Calculated properties

[r²SCAN] copper containing dissolved fluorine at 600 kelvin: segregation energy at the deepest site = -1.23 eV, volume added per dissolved atom = 0.606 Å³
[r2SCAN+rVV10] Fm-3m NaCl(100) on P63/m Si3N4(10-10): work of separation = 0.869 J/m², shortest distance across = 2.22 Å, interface dipole = -2.22 eV